Computed values

compound & functional & remark & thermochemical threshold energy at 0 K [eV] \\
\hline
dissociative electron ionization of gaseous Al(OAc) to rearranged OAc⁺ + Al + 2e⁻ & r2SCAN-D4//ωB97X-D3(BJ) & not checked against measurements & 13.00 \\
gas-phase dissociative ionization e⁻ + GaMe(SH) → GaMe⁺ + SH + 2 e⁻ & ωB97M-V//ωB97X-D3(BJ) & not checked against measurements & 9.80 \\